Calculated properties

compound  space group  theory  remark  electron effective mass m* [m₀]
HfVSi$_2$O$_7$  C2  LDA+U  -  0.79
Pb$_2$CdSSe$_2$  Imm2  HISS  doubtful  0.23
CsNaCdS2  P3m1  LDA (VWN)  -  0.19
SnSi$_5$P$_6$  Cm  r2SCAN+rVV10  doubtful  0.29
AlPbO$_3$  P$\bar{3}$1m  MS-B86bl  doubtful: the gap is so narrow that the bands may be inverted  0.08
Rb$_2$GeF$_2$Cl$_4$  C2/m  r2SCAN+SOC  -  0.77
RbNaZnO2  C2/m  AK13  -  0.50
Ba2CaF6  Immm  optB88-vdW  -  0.50